Simulation summary

HgAs2 (P-3m1) | HSE06 | calculated band gap: 0.6 eV
TmAgS<sub>2</sub> (thulium silver sulfide) (I4<sub>1</sub>md) | r²SCANh (remark: 4f levels left out) | calculated band gap: 1.9 eV